Computed values

Formula & Symmetry & System & Theory & Remark & Result \\
\hline
AlN & - & Ga–N defect pair (Ga(Al)–N(i)), in its lowest form at each charge & HSE06 hybrid DFT & not checked against measurements & formation energy change ΔE_form at the VBM for defect charge +1 and a -1.5% hydrostatic change in cell volume 272 meV; formation energy change ΔE_form at the VBM for defect charge +1 and a +1.5% hydrostatic change in cell volume -263 meV; E_form(ε_biax = -2%) − E_form(ε_biax = 0), (001) plane, q = +1, EF = EV 338 meV; E_form(ε_biax = +2%) − E_form(ε_biax = 0), (001) plane, q = +1, EF = EV -335 meV; E_form(ε = -1%) − E_form(ε = 0), uniaxial σ ∥ [100], q = +1, EF = EV, lowest-energy orientation 14 meV; E_form(ε = +1%) − E_form(ε = 0), uniaxial σ ∥ [100], q = +1, EF = EV, lowest-energy orientation -79 meV \\
HfZrO4 & Pc & C–Ti defect pair (C(O)–Ti(Hf)), an ordered alloy, in its lowest form at each charge & HSE06 hybrid DFT & not checked against measurements & formation energy change ΔE_form at the VBM for defect charge +2 and a -1.5% hydrostatic change in cell volume -6 meV; formation energy change ΔE_form at the VBM for defect charge +2 and a +1.5% hydrostatic change in cell volume -11 meV; E_form(ε_biax = -2%) − E_form(ε_biax = 0), (001) plane, q = +2, EF = EV -34 meV; E_form(ε_biax = +2%) − E_form(ε_biax = 0), (001) plane, q = +2, EF = EV -52 meV; formation energy relative to the unstrained crystal at -1% strain under [100] uniaxial stress, charge +2, Fermi energy at the valence band edge -11 meV; formation energy relative to the unstrained crystal at +1% strain under [100] uniaxial stress, charge +2, Fermi energy at the valence band edge 8 meV \\
β-Ga2O3 & C2/m & Sn on Ga's site next to Zn on Ga's site, in its lowest form at each charge & HSE06 hybrid DFT & the pair may not be bound; the supercell may bias an open shell's anisotropy; not checked against measurements & formation energy change ΔE_form at the VBM for defect charge +2 and a -1.5% hydrostatic change in cell volume 206 meV; formation energy change ΔE_form at the VBM for defect charge +2 and a +1.5% hydrostatic change in cell volume -203 meV; E_form(ε_biax = -2%) − E_form(ε_biax = 0), (001) plane, q = +2, EF = EV 434 meV; E_form(ε_biax = +2%) − E_form(ε_biax = 0), (001) plane, q = +2, EF = EV -284 meV; formation energy relative to the unstrained crystal at -1% strain under [100] uniaxial stress, charge +2, Fermi energy at the valence band edge 61 meV; formation energy relative to the unstrained crystal at +1% strain under [100] uniaxial stress, charge +2, Fermi energy at the valence band edge -58 meV \\
HfO2 & Pca21 & Al–Ta defect pair (Al(Hf)–Ta(Hf)), in its lowest form at each charge & HSE06 hybrid DFT & the supercell may bias an open shell's anisotropy; not checked against measurements & formation energy change ΔE_form at the VBM for defect charge -1 and a -1.5% hydrostatic change in cell volume -80 meV; formation energy change ΔE_form at the VBM for defect charge -1 and a +1.5% hydrostatic change in cell volume 63 meV; E_form(ε_biax = +2%) − E_form(ε_biax = 0), (001) plane, q = -1, EF = EV -4 meV; formation energy relative to the unstrained crystal at -1% strain under [100] uniaxial stress, charge -1, Fermi energy at the valence band edge -20 meV; formation energy relative to the unstrained crystal at +1% strain under [100] uniaxial stress, charge -1, Fermi energy at the valence band edge -1 meV \\
sapphire (Al2O3) & - & Ge–vacancy defect pair (Ge(Al)–Vac(Al)), in its lowest form at each charge & HSE06 hybrid DFT & the spin is unsure; the supercell may bias an open shell's anisotropy; not checked against measurements & ΔE^f (q = 0, hydrostatic, ΔV/V0 = -1.5%) 99 meV; ΔE^f (q = 0, hydrostatic, ΔV/V0 = +1.5%) -110 meV; E_form(ε_biax = -2%) − E_form(ε_biax = 0), (001) plane, q = 0 40 meV; E_form(ε_biax = +2%) − E_form(ε_biax = 0), (001) plane, q = 0 -187 meV; change in defect formation energy at -1% strain under uniaxial stress along [100] for charge state 0, most favorable orientation 1 meV; change in defect formation energy at +1% strain under uniaxial stress along [100] for charge state 0, most favorable orientation -43 meV \\
wurtzite ZnO & P63mc & Br on O's site, in its lowest form at each charge & HSE06 hybrid DFT & not checked against measurements & formation energy change ΔE_form at the VBM for defect charge +1 and a -1.5% hydrostatic change in cell volume 244 meV; formation energy change ΔE_form at the VBM for defect charge +1 and a +1.5% hydrostatic change in cell volume -237 meV; E_form(ε_biax = -2%) − E_form(ε_biax = 0), (001) plane, q = +1, EF = EV 355 meV; E_form(ε_biax = +2%) − E_form(ε_biax = 0), (001) plane, q = +1, EF = EV -370 meV; formation energy relative to the unstrained crystal at -1% strain under [100] uniaxial stress, charge +1, Fermi energy at the valence band edge 66 meV; formation energy relative to the unstrained crystal at +1% strain under [100] uniaxial stress, charge +1, Fermi energy at the valence band edge -36 meV \\
CuAu-I ordered InGaAs2 & P-4m2 & Pd on Ga's site, an ordered alloy, in its lowest form at each charge & HSE06 hybrid DFT & the spin is unsure; not checked against measurements & formation energy change ΔE_form at the VBM for defect charge -1 and a -1.5% hydrostatic change in cell volume -20 meV; formation energy change ΔE_form at the VBM for defect charge -1 and a +1.5% hydrostatic change in cell volume 18 meV; E_form(ε_biax = -2%) − E_form(ε_biax = 0), (001) plane, q = -1, EF = EV 170 meV; E_form(ε_biax = +2%) − E_form(ε_biax = 0), (001) plane, q = -1, EF = EV -191 meV; E_form(ε = -1%) − E_form(ε = 0), uniaxial σ ∥ [100] in tetragonal indexing, q = -1, EF = EV, lowest-energy orientation 1 meV; E_form(ε = +1%) − E_form(ε = 0), uniaxial σ ∥ [100] in tetragonal indexing, q = -1, EF = EV, lowest-energy orientation -75 meV \\
cubic BAs & - & Sb substitutional on B, in its lowest form at each charge & HSE06 hybrid DFT & not checked against measurements & ΔE^f (q = 0, hydrostatic, ΔV/V0 = -1.5%) 339 meV; ΔE^f (q = 0, hydrostatic, ΔV/V0 = +1.5%) -331 meV; ΔEf at -2% biaxial strain in the (001) plane, lowest-energy defect orientation, q = 0 654 meV; ΔEf at +2% biaxial strain in the (001) plane, lowest-energy defect orientation, q = 0 -716 meV; change in defect formation energy at -1% strain under uniaxial stress along [110] for charge state 0, most favorable orientation 128 meV; change in defect formation energy at +1% strain under uniaxial stress along [110] for charge state 0, most favorable orientation -217 meV \\
C-type Sc2O3 & - & Mg–Mg defect pair (Mg(Sc)–Mg(Sc)), in its lowest form at each charge & HSE06 hybrid DFT & not checked against measurements & ΔE^f (q = 0, hydrostatic, ΔV/V0 = -1.5%) -39 meV; ΔE^f (q = 0, hydrostatic, ΔV/V0 = +1.5%) 27 meV; ΔEf at -2% biaxial strain in the (001) plane, lowest-energy defect orientation, q = 0 -298 meV; ΔEf at +2% biaxial strain in the (001) plane, lowest-energy defect orientation, q = 0 -106 meV; change in defect formation energy at -1% strain under uniaxial stress along [110] for charge state 0, most favorable orientation -102 meV; change in defect formation energy at +1% strain under uniaxial stress along [110] for charge state 0, most favorable orientation -24 meV \\
4H-SiC & P63mc & Mg on Si's site next to Ti on Si's site, in its lowest form at each charge & HSE06 hybrid DFT & not checked against measurements & formation energy change ΔE_form at the VBM for defect charge -2 and a -1.5% hydrostatic change in cell volume 292 meV; formation energy change ΔE_form at the VBM for defect charge -2 and a +1.5% hydrostatic change in cell volume -288 meV; E_form(ε_biax = -2%) − E_form(ε_biax = 0), (001) plane, q = -2, EF = EV 540 meV; E_form(ε_biax = +2%) − E_form(ε_biax = 0), (001) plane, q = -2, EF = EV -939 meV; E_form(ε = -1%) − E_form(ε = 0), uniaxial σ ∥ [100], q = -2, EF = EV, lowest-energy orientation -28 meV; E_form(ε = +1%) − E_form(ε = 0), uniaxial σ ∥ [100], q = -2, EF = EV, lowest-energy orientation -241 meV \\